According to DFT-r2SCAN, a neutral vanadium-on-Cr antisite in V5Cr (space group Cmmm, no. 65) (24-atom cell) has an electronic density of states near the Fermi level (within about 0.4 eV) of 1.371 states/eV per atom.

According to r2SCAN+rVV10, the point defect Al_Ni (8-fold site) in Ni5Si3 (space group P63/mcm, no. 193) (1 in 20) has an electronic density of states near the Fermi level (within about 0.4 eV) of 0.329 states/eV per atom.

According to DFT-PBEsol, the point defect Pd_Rh (site 1 of 2) in RhAl2 (space group P-62m, no. 189) (5.56% Pd) has an electronic density of states near the Fermi level (within about 0.4 eV) of 0.307 states/eV per atom.

According to N12-SX, HfZr2Rh2NiAl3 (space group Cm) has an electronic density of states near the Fermi level (within about 0.4 eV) of 0.387 states/eV per atom.

According to OFR2, PtPdAl (space group Pnma, no. 62) has an electronic density of states near the Fermi level (within about 0.4 eV) of 0.339 states/eV per atom.

According to DFT (LDA), NiAs-type AlAs (space group P63/mmc) has an electronic density of states near the Fermi level (within about 0.4 eV) of 0.238 states/eV per atom.

According to DFT-HSE06, Mg6Ni2Ag (space group C2/m, no. 12) has an electronic density of states near the Fermi level (within about 0.4 eV) of 0.336 states/eV per atom.

At the r2SCAN+SOC level, ordered Hf0.5Zr0.5TiAs (space group Cmcm, no. 63) shows an electronic density of states near the Fermi level (within about 0.4 eV) of 0.534 states/eV per atom and an alloy formation enthalpy from the I4/mmm parent compounds ZrTiAs and HfTiAs of 1.360 meV atom⁻¹.

At the DFT-r2SCAN level, Ti4InAg5Al6 (space group Fmmm, no. 69) shows an electronic density of states near the Fermi level (within about 0.4 eV) of 0.560 states/eV per atom and an alloy formation enthalpy from the Pmmm parent compounds Ti2Ag3Al3 and Ti2In3Al3 of -48.15 meV atom⁻¹.

According to DFT-r2SCAN, a neutral Nb-on-Au antisite in Nb4AuZnC2 (space group P-6m2) (32-atom cell) has an electronic density of states near the Fermi level (within about 0.4 eV) of 0.539 states/eV per atom.

According to HSEsol, MgY3Sc3Se8 (space group R-3m) has an electronic density of states near the Fermi level (within about 0.4 eV) of 0.244 states/eV per atom.

According to r2SCAN+rVV10, VMo2NbSe8 (space group P-6m2, no. 187) has an electronic density of states near the Fermi level (within about 0.4 eV) of 0.287 states/eV per atom, a spin polarisation of the electronic states near the Fermi level of 0.50 % and a largest atomic spin magnetic moment of 1.133 Bohr magnetons.

At the DFT-r2SCAN level, the neutral point defect V_As (9-fold site) in ScRh6As4 (space group P-6m2, no. 187) (33-atom cell) (remark: doubtful: the average over energy may be far from the value at the Fermi level itself, and can even change the other way) shows an electronic density of states near the Fermi level (within about 0.4 eV) of 0.505 states/eV per atom.

At the rVV10 level, the neutral point defect V_Sn (next to 2 S and 4 Se) in ordered SnS0.75Se0.75Te0.5 (space group Pm, no. 6) (24-atom cell) shows an electronic density of states near the Fermi level (within about 0.4 eV) of 0.318 states/eV per atom.

At the AM05 level, the point defect Se_Te (4-fold site) in ZrTiTe3 (space group P-1, no. 2) (1 in 18) shows an electronic density of states near the Fermi level (within about 0.4 eV) of 0.716 states/eV per atom.

At the rVV10 level, NbMoSe4 (space group R3m, no. 160) shows an electronic density of states near the Fermi level (within about 0.4 eV) of 0.431 states/eV per atom.

According to DFT-r2SCAN, Ruddlesden-Popper Sr3Fe2O6 (space group I4/mmm) (remark: not the ground state) has an electronic density of states near the Fermi level (within about 0.4 eV) of 0.165 states/eV per atom, a spin polarisation of the electronic states near the Fermi level of -50.41 % and a largest atomic spin magnetic moment of 3.730 Bohr magnetons.

According to r2SCAN+D3(BJ), the point defect Br_S (site 7 of 8) in HfNbSn2S8 (space group P3m1, no. 156) (1 in 24) (remark: doubtful: the cells may differ in a second way, such as a distortion that only some of them made, so their differences needn't come from the stated change) has an electronic density of states near the Fermi level (within about 0.4 eV) of 0.289 states/eV per atom.

According to rev-vdW-DF2, CoPt4Ni3Si8 (space group Pm, no. 6) has an electronic density of states near the Fermi level (within about 0.4 eV) of 0.264 states/eV per atom.

According to DFT-PBEsol, the point defect Bi_Mn in hexagonal MnCoGe (1 in 12) (remark: doubtful: it relaxed to a cell whose proportions differ from the given one's by over 8%) has an electronic density of states near the Fermi level (within about 0.4 eV) of 0.824 states/eV per atom, a spin polarisation of the electronic states near the Fermi level of -10.82 %, a net spin magnetisation per cell of 30.29 Bohr magnetons and a largest atomic spin magnetic moment of 2.900 Bohr magnetons.

According to DFT-PBEsol, Na substituting for Rb in RbCuF3 (space group Cmmm) (1 in 6) has an electronic density of states near the Fermi level (within about 0.4 eV) of 0.335 states/eV per atom.

At the HSE12s level, a neutral Rh vacancy (5-fold site) in BaRh6Ge4 (space group P-6m2) (33-atom cell) shows an electronic density of states near the Fermi level (within about 0.4 eV) of 0.294 states/eV per atom.

According to MS-B86bl, a neutral O vacancy (6-fold site) in Mg6AlO8 (space group Fm-3m) (60-atom cell) has an electronic density of states near the Fermi level (within about 0.4 eV) of 0.512 states/eV per atom.

At the GAM level, WTiSi3C5 (space group P3m1) (remark: doubtful: the cell's symmetry or starting geometry may have kept it from a lower structure) shows an electronic density of states near the Fermi level (within about 0.4 eV) of 0.310 states/eV per atom.